Within DFT (r2SCAN), CuV2S4 (P-3m1) (no spin) is found to have a calculated density of 4.14 g cm⁻³, an E_coh per atom of 4.40 eV atom⁻¹ and a DOS(E_F) of 0.695 per eV per atom. Measurements on CuV2S4 (spinel, Fd-3m) find a density of 4.12 g/cm³ (X-ray density). yttrium manganese telluride (Y2Mn2Te5) (Cm) was studied in r2SCAN+rVV10, where its calculated min. direct gap equals 0.90 eV. the intermetallic Nb2Mn3Be (02-21) surface (R-3m) (no spin) was studied in DFT-PBEsol, where its surface energy σ equals 3.3 J m-2. Fe7AlN2 (Fm-3m) (double counting: fixed, bands: r2scan, kelvin: 600) was studied in r2SCAN+DMFT at 600 K with a fixed double counting, where its spectral weight on magnetic ions normalised to the total at the poorer edge of the DMFT energy gap, assigned 0 if there is no gap or a broad band sets it equals 0.00 % and its DMFT average long-lived local moment per Fe atom equals 1.20 Bohr magnetons. Within DFT (r2SCAN), hafnium nickel boride (Hf6Ni2B) (P-62m) (no spin) is found to have an E_f of -0.3 eV atom⁻¹. Within hybrid DFT (HSE06), scheelite-type MoSrO4 (I41/a) is found to have a calculated energy gap of 5.2 eV. Within r2SCANh, Ga2SrO3S (R-3) is found to have a calculated energy gap of 4.3 eV. Within r2SCAN+U, cobalt palladium zirconium oxide (CoPdZrO6) (P21/c) is found to have a calculated min. direct gap of 0.85 eV.